Compound  Space group  Case  Method  Mean electron effective mass [m_e]  experimental value
CaY2Se4  Fd-3m  -  revPBE  0.52  -
BiVCdO6  P-1  -  LDA  1.02  -
SnZrMg4O8  P2/m  +4.5% biaxial strain in the (001) plane, other dimensions held  LAK  0.40  -
alpha-trisilicon tetranitride  P31c  +0.8% biaxial strain in the (0001) plane  LDA  0.70  Si3N4 (amorphous): electron mass = 0.5 m_e (film, approximate value)
ordered Mg0.25Cd0.75S0.5Se0.5  Amm2  -  PBE+D3(BJ)  0.13  -
GeZrO4  P2_1/m  +2% uniaxial strain along [010]  PBEsol  1.05  -
WCd2ZnN4  Pc  +1.5% biaxial strain in the (001) plane, other dimensions held  PBEsol  0.75  -
Zn5Se3Te2  Imm2  -  PBE+D3(BJ)  0.09  -
ordered Hf0.5Ti0.5O2  R-3m  -  PBE  1.06  -
cubic calcium zirconium trioxide  Pm-3m  -  LAK  0.55  -
CuAuNa4P2  C2/m  -1.5% biaxial strain in the (100) plane  PBE  0.22  -
ordered MgGe0.5Si0.5O3  Cc  +2.4% uniaxial strain along [010]  r²SCAN  0.46  -